With r2SCAN meta-GGA, we obtain for AgBiF4 (I41/amd) a minimum bismuth–fluorine bond distance d_min of 2.38 angstrom and a minimum silver–fluorine bond distance d_min of 2.53 angstrom.
Calculations on In3CuPt2Sc3 (P-62m, no. 189) with r2SCAN meta-GGA yield a theoretical energy gap of 0.00 eV.